Calculated properties

the reaction Hf(NH3)I* → Hf(NH2)(HI)* on Hf/N-terminated HfN(100); harmonic transition-state theory on RPBE//rev-vdW-DF2 (remark: probably too high; only an estimate, as no saddle converged; a reactant or product has no intact minimum); log10 of the rate constant of the forward reaction in s⁻¹ at 200 °C 2.1; log10 of the rate constant of the forward reaction in s⁻¹ at 300 °C 3.9; log10 of the rate constant of the forward reaction in s⁻¹ at 400 °C 5.2
I transfer to the surface (SiH2I2* → SiH2I* + I*) on the Si-terminated (112) slab of tetragonal WSi2 with a preadsorbed Cl layer of 8.0 atoms nm⁻², cell cross-section 1.24 nm^2; harmonic transition-state theory on r²SCAN+rVV10//rev-vdW-DF2 (remark: the same calculation in rev-vdW-DF2 missed its lab check on clean surfaces' barriers; the surface itself rearranges; the layer rearranges into a lower form than its reference; the layer has a lower arrangement that the search missed; counts from the reactant's rearranged layer; the top may be too high, as its layer is in a higher form than the reactant's; may include a further rebuilding of the surface; no saddle, and the path may rise further); log10 of the rate constant of the forward reaction in s⁻¹ at 200 °C -17.4; log10 of the rate constant of the forward reaction in s⁻¹ at 300 °C -12.2; log10 of the rate constant of the forward reaction in s⁻¹ at 400 °C -8.6
the reaction Si3H8* → SiH3SiHSiH3* + H* on Mo/Si-terminated tetragonal MoSi2(110); harmonic transition-state theory on rev-vdW-DF2 (remark: this method missed its lab check on barriers; an adsorbate has partly split; it probably has a faster way to split); log10 of the rate constant of the forward reaction in s⁻¹ at 200 °C 10.3; log10 of the rate constant of the forward reaction in s⁻¹ at 300 °C 10.8; log10 of the rate constant of the forward reaction in s⁻¹ at 400 °C 11.1; log10 of the reverse rate constant in s⁻¹ at 300 °C, per site at unit coverages 8.9
Ir(C2H4)(ads) → Ir(ads) + C2H4(ads) on Ir(100); harmonic transition-state theory on r²SCAN+rVV10//rev-vdW-DF2 (remark: the same calculation in rev-vdW-DF2 missed its lab check on barriers; an earlier saddle may be higher); log10 of the rate constant of the forward reaction in s⁻¹ at 200 °C 5.1; log10 of the rate constant of the forward reaction in s⁻¹ at 300 °C 6.4; log10 of the rate constant of the forward reaction in s⁻¹ at 400 °C 7.2; log10 of the reverse rate constant in s⁻¹ at 300 °C, per site at unit coverages 9.2
cleavage of Al(CH3)2Cl* into Al(CH3)2* + Cl* on a RuAl(100) slab terminated by Al and pre-covered by 6.5 CH3 per nm², cell cross-section 1.07 nm^2; harmonic transition-state theory on RPBE//rev-vdW-DF2 (remark: an adsorbed state may be short-lived; the saddle has no imaginary mode on a rigid slab; the layer rearranges into a higher form than its reference, and a lower one may exist; may be too fast, as any rise to the separated fragments isn't counted; the reactant is unbound in this method, so this means little); log10 of the rate constant of the forward reaction in s⁻¹ at 200 °C -17.0; log10 of the rate constant of the forward reaction in s⁻¹ at 300 °C -12.4; log10 of the rate constant of the forward reaction in s⁻¹ at 400 °C -9.2
the reaction Ni(Me-amd)2* → Ni(Me-amd)* + Me-amd* on Al-terminated Ni2Al3(10-11), Me-amd: N,N'-dimethylacetamidinate; harmonic transition-state theory on optB88-vdW//rev-vdW-DF2 (remark: the same calculation in rev-vdW-DF2 missed its lab check on barriers; no saddle, as the path falls straight to the products); log10 of the rate constant of the forward reaction in s⁻¹ at 200 °C 11.6; log10 of the rate constant of the forward reaction in s⁻¹ at 300 °C 11.8; log10 of the rate constant of the forward reaction in s⁻¹ at 400 °C 11.9; log10 of the reverse rate constant in s⁻¹ at 300 °C, per site at unit coverages 1.1; reactive sticking coefficient at 300 °C (log10) 0.0
reaction Ru(cymene)(tmm)* → Ru(cyclo[C(C(CH3)2)CHCHC(CH3)CHCH])(tmm)* + H* on Ru(0001) precovered with 5.0 O per nm², 1.59 nm² cell, cymene: p-cymene, tmm: trimethylenemethane; harmonic transition-state theory on rev-vdW-DF2 (remark: this method missed its lab check on clean surfaces' barriers; may be too fast, as any rise to the separated fragments isn't counted); log10 of the rate constant of the forward reaction in s⁻¹ at 200 °C 8.8; log10 of the rate constant of the forward reaction in s⁻¹ at 300 °C 9.6; log10 of the rate constant of the forward reaction in s⁻¹ at 400 °C 10.1
surface reaction CH2OH_ads → CH2_ads + OH_ads on NiAl(100), Al termination; harmonic transition-state theory on optB88-vdW//rev-vdW-DF2 (remark: the same calculation in rev-vdW-DF2 missed its lab check on barriers); log10 of the rate constant of the forward reaction in s⁻¹ at 200 °C 9.6; log10 of the rate constant of the forward reaction in s⁻¹ at 300 °C 10.4; log10 of the rate constant of the forward reaction in s⁻¹ at 400 °C 10.9; log10 of the reverse rate constant in s⁻¹ at 300 °C, per site at unit coverages -7.1
reaction Co(tmeda)Cl2* → Co(CH3N(CH2)CH2CH2N(CH3)CH3)Cl2* + H* on Co/Si-terminated CoSi(100) precovered with 3.8 I per nm², 1.56 nm² cell, tmeda: tetramethylethylenediamine; harmonic transition-state theory on RPBE//rev-vdW-DF2 (remark: the search may have missed a lower arrangement of the layer; may be too fast, as any rise to the separated fragments isn't counted); log10 of the rate constant of the forward reaction in s⁻¹ at 200 °C -10.4; log10 of the rate constant of the forward reaction in s⁻¹ at 300 °C -6.5; log10 of the rate constant of the forward reaction in s⁻¹ at 400 °C -3.8
reaction MoH2Cp2* + H* → MoHCp2* + H2* on Mo(110) precovered with 11.4 H per nm², cell cross-section 1.75 nm^2; harmonic transition-state theory on rev-vdW-DF2 (remark: this method missed its lab check on clean surfaces' barriers; an adsorbate's ring lies on the surface, and has nearly left its metal; an adsorbed state may be short-lived; the barrier may be far too high, as the path may not begin at the reactant's lowest pose; may be too fast, as any rise to the separated fragments isn't counted); log10 of the forward reaction rate per site in s⁻¹ at unit coverages and 200 °C -21.1; log10 of the forward reaction rate per site in s⁻¹ at unit coverages and 300 °C -15.0; log10 of the forward reaction rate per site in s⁻¹ at unit coverages and 400 °C -10.6
Al(CH3CH(CH2)CH3)3I* → Al(CH3CH(CH2)CH3)3* + I* on the Al-terminated D0₂₃ ZrAl3(110) surface; harmonic transition-state theory on r²SCAN+rVV10//rev-vdW-DF2 (remark: the same calculation in rev-vdW-DF2 missed its lab check on barriers; an adsorbate has partly split; a reactant or product has no intact minimum); log10 of the rate constant of the forward reaction in s⁻¹ at 200 °C 5.2; log10 of the rate constant of the forward reaction in s⁻¹ at 300 °C 6.4; log10 of the rate constant of the forward reaction in s⁻¹ at 400 °C 7.2
the reaction Al(CH3)2Cl2* → Al(CH3)2Cl* + Cl* on Al/Cu-terminated η2-CuAl(001) (axes b < c < a); harmonic transition-state theory on r²SCAN+rVV10//rev-vdW-DF2 (remark: the same calculation in rev-vdW-DF2 missed its lab check on barriers; no saddle, as the path falls straight to the products); log10 of the rate constant of the forward reaction in s⁻¹ at 200 °C 13.0; log10 of the rate constant of the forward reaction in s⁻¹ at 300 °C 13.0; log10 of the rate constant of the forward reaction in s⁻¹ at 400 °C 12.9; log10 of the reverse rate constant in s⁻¹ at 300 °C, per site at unit coverages 11.0